reactant complex of the gas-phase ligand exchange Pt(acac)2 + BCl3 → Pt(acac)Cl + BCl2OC(CH3)(CHC(CH3)(O)), singlet; acac: acetylacetonate by ωB97X-D3(BJ) -> S − ΣS(free reactants) at 298 K, 1 bar -169.1 J/(mol K), net charge of the first reactant fragment from Hirshfeld population analysis 0.43 e
amorphous InGaZnO_x (In/Ga/Zn molar ratio 2/3/1), O atom (bonded to 1 In, 1 Ga and 1 Zn; 2.90 Å from the defect) at interstitial H (charge +1; as a hydroxyl; nearest metals Ga at 2.5 Å, Zn at 2.6 Å, Zn at 2.8 Å, In at 2.9 Å and In at 2.9 Å) by DFT (r2SCAN) (remark: such values missed their lab check; a learned potential made the glass) -> ¹⁷O quadrupolar coupling constant C_Q 4.05 MHz, EFG tensor asymmetry 0.42
HfSiO4 (I41/amd), P on Si's site next to a vacancy of O, charge -3, atom: P with 1 O at 1.71 Å and 2 Hf at 2.42 to 2.56 Å, part of the defect by DFT (r2SCAN) -> net Bader charge on P in the ground state -0.04 e
H_i in a-In-Ti-O (In:Ti = 5:1), q = +1, H attached to an O that binds Ti at 2.11 Å, In at 2.22 Å and In at 2.32 Å, with the second-nearest O 1.58 Å from H by DFT (r2SCAN) (remark: a learned potential made the glass; this method's wavenumbers just missed their lab check) -> O-H stretching vibration wavenumber without anharmonic correction 3012 cm-1, d_O-H 0.999 Å, Bader atomic charge of H 0.61 e
vanadium trialuminide (I4/mmm), decohesion between adjacent (100) planes, Strukturbericht D0_22 by DFT (r2SCAN) (remark: this method missed its lab check; r2SCAN probably overstates the clean faces' magnetism; leaves out plastic flow and lattice trapping) -> Griffith K_Ic for the least tough crack-front direction 1.01 MPa m^0.5, mode I critical stress intensity factor from the Griffith criterion, maximized over crack-front directions 1.02 MPa m^0.5
rock-salt AlN co-doped with 8.33 at.% Zn and 8.33 at.% Sn (cation basis), cell and ions relaxed to zero stress, single Al40Zn4Sn4N48 SQS cell by r2SCAN+rVV10 -> mean Bader charge on Al atoms 2.54 e, mean Bader charge on Sn atoms 2.29 e, mean Bader charge on Zn atoms 1.21 e, mean Bader charge on N atoms -2.41 e
a free-standing (111) film of 6 cation layers cut from polar orthorhombic (Pca21) Hf0.5Zr0.5O2, polar axis c, Hf and Zr in alternate planes, with 1 × (OH⁻ added on the positive face and H⁺ added on the negative face), doped with 2 Gd for Hf and 1 O vacancy per 45 Å² cell, dopants in the outermost cation layer at the polarization's positive face by LDA on r2SCAN+rVV10 geometries (remark: not checked against measurements; includes a lasting rearrangement of the host) -> dopant solution energy (bixbyite Gd2O3 consumed, monoclinic HfO2 formed) -0.999 eV per Gd
fluorinated (-111) surface of monoclinic HfO2 with 18.3 F atoms per nm², surface F atom (bonded to 2 Hf; 3.1 Å below the adsorbate-free surface's top heavy atom) beside intact adsorbed SiMe3(OMe), adsorption density 0.76 nm⁻² by HSE06 ΔSCF on r2SCAN+rVV10 geometries (remark: its lab check passed, but had no case like this; the surface is metastable, as it has a lower form; a bond of the surface opens) -> F 1s BE (vs. E_vac of the adsorbate-free surface, one-point calibration to experiment) 693.44 eV
titanium monosilicide (Pnma), C-vacancy pair (C(i)–V(Ti)), in a hole beside the vacant site by r2SCAN + defect scattering theory (remark: not checked against measurements; only the initial slope, as a whole at.% may add far less) -> direction-averaged residual resistivity per atomic percent in the dilute limit 104 μΩ cm per at.%, residual resistivity increase per at.% of defects along [100], dilute limit 113 μΩ cm per at.%, dilute-limit defect resistivity per at.% for current along b 102 μΩ cm per at.%, c-axis residual resistivity per atomic percent in the dilute limit 97.9 μΩ cm per at.%
Mo substituting for Al at the Σ5 (310)[001] symmetric tilt grain boundary in θ-CuAl2, 1.1 solute atoms per nm² by DFT (r2SCAN) (remark: not checked against measurements; may include another fault beside the boundary) -> ΔE_seg, most stable site, referenced to the like site in bulk CuAl2 (negative for binding) -0.56 eV
single Br atom inserted into amorphous Ti37Al27C36, in one cell, at the most stable site, with nearby atoms Al 2.51, Ti 2.62, Ti 2.66, Ti 2.74 Å away by DFT (r2SCAN) (remark: a most stable site has a host atom moved to another place, and a lower one may have been missed; a learned potential made the glass) -> bromine vibrational wavenumber in the fixed host (lowest of three modes) 131 cm-1, intermediate of the three vibrational eigenfrequencies of the Br atom in a static host 159 cm-1, wavenumber of the highest of three localised bromine modes in a rigid host 184 cm-1
zinc-blende gallium arsenide, S-H pair (S(As)–H(i)), total spin moment of 0 μB in the +2 charge state and 1 μB in the +1 charge state, with a metastable structure in the +2 charge state by hybrid DFT (HSE06) (remark: one charge is never the lowest (negative U); the pair isn't bound at some charges; other motions may carry the capture; such barriers missed their lab check, and real ones can be far lower) -> electron capture barrier from Marcus theory (initial charge state +2) 0.00 eV
the reaction Ru(Me-amd)2(CO)2* → Ru(CH3NC(CH3)NCH2)(Me-amd)(CO)2* + H* on Ru(10-15) precovered with 5.9 NH per nm², 1.69 nm² cell, Me-amd: N,N'-dimethylacetamidinate by harmonic transition-state theory on RPBE//rev-vdW-DF2 (remark: the layer rearranges into a higher form than its reference, and a lower one may exist; the search may have missed a lower arrangement of the layer; may be too fast, as any rise to the separated fragments isn't counted; the reactant is unbound in this method, so this means little) -> log10(k_1/s⁻¹), forward step, T = 200 °C 7.7, log10(k_1/s⁻¹), forward step, T = 300 °C 8.8, log10(k_1/s⁻¹), forward step, T = 400 °C 9.5
Pt at the Cu/TiN coincidence phase boundary with (111) planes facing each other and Ti-terminated TiN, one impurity atom per 0.66 nm², near-coincidence match of 4:3 surface cells, in-plane rotation 30°, misfit accommodated by straining TiN -2.4% and -2.4% by RPBE (remark: the same calculation in r2SCAN missed its lab check; an idealized interface, with no sites tried inside the TiN; the conductor would break within itself first) -> Rice-Wang change in work of separation per solute atom, solute on the Cu fracture surface (negative if embrittling) 0.38 eV
polar orthorhombic Hf0.5Zr0.5O2 (Pca2₁) with N on 3.12% of anion sites, charge-compensated by vacancies on 1.56% of O sites, film orientation (001), biaxial strain 0%, one Hf16Zr16O61N2 SQS, switching path: uniform, via tetragonal by DFT-PBEsol (remark: not checked against measurements; the tetragonal structure is distorted) -> switching barrier E_b 51.8 meV per formula unit, E_reversed − E_initial (dopants fixed in place) 10.9 meV per formula unit, P_s = ΔP/2 along the c axis 50.2 μC cm⁻²
the reaction Ir(CH2CHCH2)3* → Ir(CH2CHCH2)2(CH2CHCH)* + H* on Ir(211) precovered with 5.5 H per nm², 1.82 nm² cell by harmonic transition-state theory on optB88-vdW//rev-vdW-DF2 (remark: the same calculation in rev-vdW-DF2 missed its lab check on clean surfaces' barriers; the barrier may be too high, as the path starts above the reactants' lowest state; any barrier to entering the layer is left out; may be too fast, as any rise to the separated fragments isn't counted) -> log10 of the probability of reaction per impinging gas molecule at 300 °C, provided the layer does not block it 0.0